| Compound | System | Theory | Remark | Result |
|---|---|---|---|---|
| gas-phase negative ion formation via e⁻ + WF$_{6}$ → WF$_{5}$⁻ + F | - | ωB97M-V//ωB97X-D3(BJ) | not checked against measurements | thermochemical threshold at 0 K 2.57 eV |
| amorphous Ga$_{2}$O$_{3}$ (a-Ga$_{2}$O$_{3}$) | Ga atom (bonded to 5 O; 3.89 Å from the defect) at an O vacancy (charge 0; the missing O was bonded to 3 Ga; nearest metals Ga at 1.2 Å, Ga at 1.9 Å, Ga at 2.5 Å, Ga at 3.3 Å and Ga at 3.4 Å) | HSE06 on r²SCAN geometries | such values missed their lab check; a learned potential made the glass; includes a lasting rearrangement of the glass | ⁷¹Ga quadrupolar coupling constant C_Q -9.6 MHz |